DFT results

Within HSE, neutral V_Fe in Fe1 Ge3 Mn5 in P6_3/mcm, #193 (36-site supercell, all Δμ = 0 relative to the elemental phases) (remark: doubtful: it includes the strain energy of another functional's geometry) is found to have a defect formation energy of -0.23 eV. Within r²SCAN, neutral Ti_Al in Al3 Cu1 Ti2 in P6_3/mmc, #194 (36-site supercell, all Δμ = 0 relative to the elemental phases) is found to have a defect formation energy of 1.15 eV.